Calculated properties

- AsFeO6V (P42nm, No. 102): r2SCAN+U AFM ordering temperature (T_N) 63 K, T_ord (mean field) 188 K, Curie–Weiss temperature -108 K, spin-wave bandwidth 106 meV, maximum magnon velocity 5.1 km/s, slowest magnon speed 1.5 km/s
- La2AgSi3 (Fmmm): r2SCAN average Bader volume per La atom 23.0 Å3, average Bader volume per Ag atom 23.1 Å3, average Bader volume per Si atom 22.2 Å3
- AuCa3Ge2Sn3 (P-62m, No. 189): r2SCAN DOS(E_F) (with SOC) 0.38 per eV per atom
- EuSiF6 (R-3m): r2SCAN magnetic moment at the Eu site 6.87 μB
- Cu4La3Pd2 (C2/m, No. 12): r2SCAN real part of the dielectric constant at a wavelength of 633 nm -1.2, imaginary part of the relative permittivity at 633 nm 9.1
- AsBaFe2P (I4mm, No. 107): r2SCAN average spin moment per Fe atom including induced moments 2.91 μB
- MnPtSb2Ti2 (R3m, No. 160): r2SCAN volume-specific absorption cross-section σ_abs/V of a small sphere in H₂O (400–700 nm) 8.8 μm²/μm³, volume-specific absorption cross-section σ_abs/V of a small sphere in H₂O (700–1350 nm) 2.9 μm²/μm³
- GaPtRhTi (I-4m2, No. 119): r2SCAN elastic constant C11 281 GPa, elastic constant C12 199 GPa, elastic constant C13 163 GPa, elastic constant C33 336 GPa, elastic constant C44 80.2 GPa, elastic constant C66 171 GPa
- CrNdS3 (Pnma, No. 62): r2SCAN DOS effective mass m_d* of the conduction band 0.53 m_0, conduction band effective density of states N_c at 300 K 9.6e+18 per cm³, ΔE to next CB (same spin) 0.40 eV, effective mass of holes 0.57 m_0, m_h* (DOS) 0.72 m_0, 300 K effective density of valence-band states N_V 1.5e+19 per cm³
- Ca2NiAgN (P4/mmm): r2SCAN ΔE_f -0.55 eV/atom
- CuO3Se (P21/m, No. 11): r2SCAN+rVV10 ΔE_f -0.80 eV/atom [experiment: CuO3Se (orthorhombic, Pbca): formation enthalpy -431.5 kJ/mol (298 K)]
- AuO7Y4 (C2/m, No. 12): r2SCAN average Bader volume per Y atom 12.8 Å3, average Bader volume per Au atom 18.3 Å3, average Bader volume per O atom 13.6 Å3
- CrSb2 (Pnnm), 121Sb Mössbauer spectrum: r2SCAN Sb isomer shift relative to InSb -0.47 mm/s, eQV_zz(Sb) 12.58 mm/s, V_zz(Sb) -28.7 ×10²¹ V/m², asymmetry parameter η of the Sb EFG tensor 0.04
- Al6F34Na2Sr7 (C2/m, No. 12): r2SCAN elastic constant C44 33.0 GPa, elastic constant C55 37.3 GPa, elastic constant C66 42.3 GPa, elastic constant C15 0.8 GPa, elastic constant C25 2.9 GPa, elastic constant C35 -6.9 GPa
- Au7Ga4Y3 (C2/m, No. 12): r2SCAN ΔE_f -0.68 eV/atom
- A15 Mo3Os: r2SCAN first-neighbor distance r(Mo–Mo) 2.48 Å, nearest-neighbour Mo–Os distance 2.78 Å
- Hg2U (P6/mmm, No. 191): r2SCAN ΔE_f -0.12 eV/atom [experiment: formation enthalpy -3.9 kcal/mol]
- Eu4K2Na2Nb2O13 (C2/c, No. 15): r2SCAN fully spin-polarised energy range at the top of the valence band 0.87 eV, energy separation between the spin-up and spin-down conduction band minima 3.34 eV
- Ca2CuGeSi2 (Fmmm, No. 69): r2SCAN volume-specific absorption cross-section σ_abs/V of a small sphere in H₂O (400–700 nm) 10 μm²/μm³, volume-specific absorption cross-section σ_abs/V of a small sphere in H₂O (700–1350 nm) 5.6 μm²/μm³
- Zn5Al (Amm2): r2SCAN elastic shear modulus 17.6 GPa, tensile modulus 49.0 GPa, lateral contraction ratio ν 0.39, mass per unit volume 6.56 g cm⁻³, inverse volume compressibility 62.9 GPa, universal anisotropy index (5G_V/G_R + K_V/K_R − 6) 3.1
- CuO6PtW (Pc, No. 7): r2SCAN bulk modulus B 208 GPa
- MgPrSn (Pnma, No. 62): r2SCAN avg. Bader charge (Pr) 1.23 e, avg. Bader charge (Mg) 1.37 e, avg. Bader charge (Sn) -2.60 e
- BrCl3Os (P21/c, No. 14): r2SCAN+rVV10 average Bader volume per Os atom 14.3 Å3, average Bader volume per Br atom 34.0 Å3, average Bader volume per Cl atom 25.6 Å3
- Ir4LaMg8 (I4/mmm, No. 139): r2SCAN product of resistivity and electron mean free path along the least favourable axis 24.2 ×10⁻¹⁶ Ω m²
- Mo3Ti (P21/m, No. 11): r2SCAN L* (CIELAB colour) 82, a* coordinate in CIELAB color space 0.00, CIE 1976 b* coordinate 1, metric chroma C*_ab 1
- Ga2MgNi (Cmcm, No. 63): r2SCAN (remark: metallic, and in good metals electrons carry most of the heat) electronic thermal conductivity from the Wiedemann–Franz law at 300 K 69 W m⁻¹ K⁻¹, B/G 2.15, longitudinal sound velocity v_L 5.04 km/s, transverse elastic wave velocity v_t 2.70 km/s, Debye sound velocity v_D 3.02 km/s, Debye characteristic temperature 362 K, minimum lattice thermal conductivity κ_min 0.94 W m⁻¹ K⁻¹
- CuH2PSe4 (P1, No. 1): r2SCAN hole effective mass along a direction 17° from [111] 0.92 m_0, hole effective mass along a direction 15° from [1−11] 1.8 m_0, hole effective mass along a direction 5° from [1−1−1] 3.0 m_0
- Ba2HOBr (Cmme): r2SCAN+SOC valence-band spin-splitting energy 0.00 meV, spin-splitting parameter α of the valence band 0.00 eV Å, conduction band spin-splitting energy 0.00 meV, CB spin-splitting coefficient α 0.00 eV Å
- ZnNiTe3O8 (C2): HSE06 calculated minimum direct energy gap 4.50 eV, calculated band-gap energy (incl. SOC) 4.47 eV
- Ge3STe4Y8 (R-3m, No. 166): r2SCAN+rVV10 avg. Bader charge (Y) 1.72 e, avg. Bader charge (Ge) -2.16 e, avg. Bader charge (Te) -1.43 e, avg. Bader charge (S) -1.61 e
- Pt3Y7 (P63mc, No. 186): r2SCAN bulk modulus B 63 GPa
- MgPdSc (Cmcm, No. 63): r2SCAN product of resistivity and electron mean free path along the least favourable axis 14.5 ×10⁻¹⁶ Ω m²